Computed values

Experiment gives AgIn2 (C16, I4/mcm) a band gap of 0 eV (a metal, no gap). With PBEsol, we obtain for AgIn2 (P4/mmm) a calculated band gap of 0.00 eV.
With DD-PBE0, we obtain for NaSrBi (F-43m, no. 216) a calculated band gap of 1.41 eV.
Calculations on MgZn4Se2Te3 (I-4m2, no. 119) (uniaxial [001] strain of -2.4%) with SevenNet-l3i5 (machine-learned potential) yield a strain energy per atom of 1.325 meV atom⁻¹ and a σ_uniaxial (tensile > 0) of -0.606 GPa.
Calculations on In3Ga4P7 (R3m) (on the lattice of In3Ga4As7) with LDA (remark: doubtful: the gap is so narrow that the bands may be crossed or inverted) yield a calculated band gap of 0.04 eV.
Calculations on TaWCN (P-6m2, no. 187) with WC yield a density of states N(E) averaged over approximately E_F ± 0.2 eV of 0.179 states/eV per atom.
With PET-OMat-S (machine-learned potential), we obtain for Hf3VSi4 (Pmmm, no. 47) a lowest zone-center optical phonon frequency (negative if imaginary) of -104.7 cm⁻¹.
Calculations on Na3AuO (Pm-3m, no. 221) ((001) in-plane biaxial strain of +1%) with PBEsol+D3(BJ) yield a strain energy per atom of 0.996 meV atom⁻¹ and an average in-plane normal stress (+ tensile, − compressive) of 0.909 GPa.
With vdW-DF2, we obtain for HfPdCuGa (F-43m, no. 216) a bulk modulus K of 113 GPa.
With HISS, we obtain for Zr2AgSi (P4/mmm, no. 123) a cell volume per atom of 18.5 Å^3/atom.
With MACE-MPA-0+D3(BJ) (machine-learned potential), we obtain for Sc3AsS2Se4 (Cm, no. 8) (remark: without LO-TO splitting) a highest Γ-point phonon frequency of 300 cm⁻¹.
Calculations on Ba2LaZrO6 (C2/m, no. 12) with MACE-MPA-0 (machine-learned potential) yield a cell volume per atom of 17.3 Å^3/atom.
Calculations on RuAgZnSn (F-43m) with MACE-MPA-0 (machine-learned potential) yield a bulk modulus K of 115 GPa.
Calculations on TiTaNbAl5 (P4/mmm, no. 123) with AM05 yield a formation energy of -0.34 eV/atom.
Calculations on Zn2AlNO2 (Cmc21, no. 36) with r²SCAN-L yield a cell volume per atom of 11.4 Å^3/atom.
Calculations on LaTaO4 (lanthanum tantalate) (I41/amd, no. 141) with PBEsol yield a lowest zone-center optical phonon frequency (negative if imaginary) of 78.09 cm⁻¹, a directionally averaged lattice thermal conductivity κ_L at 300 K of 5.108 W/m·K, a κ_ph(300 K) perpendicular to the c axis of 4.414 W/m·K, a lattice thermal conductivity in the c direction at 300 K of 6.496 W/m·K and a mean phonon thermal conductivity κ_ph at 300 K, excluding phonon-isotope scattering of 5.110 W/m·K.
Calculations on Sr2ZnO2Br2 (C2/m, no. 12) ((100) in-plane biaxial strain of -1%) with r2SCAN yield a low-frequency dielectric constant of 10.4.
With r²SCAN+rVV10, we obtain for Ga2TeS (R3m, no. 160) (at 4 gigapascals) a cell volume per atom of 23.6 Å^3/atom.
With r2SCAN, we obtain for WMoAl2 (Cmmm, no. 65) a cell volume per atom of 15.2 Å^3/atom.
With PBEsol, we obtain for β′-TiNi2Al a density of states N(E) averaged over approximately E_F ± 0.2 eV of 0.856 states/eV per atom and a mean Fermi speed of 3.063 10⁵ m/s.
Calculations on Ir2PtNi (I-4m2) (+0.75% biaxial strain in the (001) plane) with rMS-RPBEl yield a cell volume per atom of 13.5 Å^3/atom.
With revPBE0, we obtain for AlB4P3As2 (R3m, no. 160) a cell volume per atom of 14.1 Å^3/atom.
With vdW-DF-C09, we obtain for NaCuHgSnSe4 (I-4, no. 82) a formation energy of -0.39 eV/atom.
Calculations on Pb4SSe2Te (Cmmm, no. 65) with LDA yield a Voigt–Reuss–Hill shear modulus of 33.67 GPa, an E_Hill of 84.51 GPa, a ν_VRH of 0.255, a polycrystalline longitudinal elastic wave velocity v_l of 3.444 km/s, an isotropic aggregate V_S of 1.975 km/s and a Debye temperature from elastic constants of 216.2 K.
Calculations on Ca2HfZrAs4 (P2/m) (on the lattice of Ca2HfZrP4) with PET-OMat-S (machine-learned potential) (remark: without LO-TO splitting) yield a highest Γ-point phonon frequency of 265 cm⁻¹.